Formula	Theory	Remark	Energy of the transition state relative to the gas-phase reactant [eV]
SiHI<sub>3</sub>_ad → SiHI<sub>2</sub>_ad + I_ad on IrSi (011) (Si-terminated, axes b < a < c)	RPBE//rev-vdW-DF2	it probably has a faster way to split; a reactant or product has no intact minimum	0.78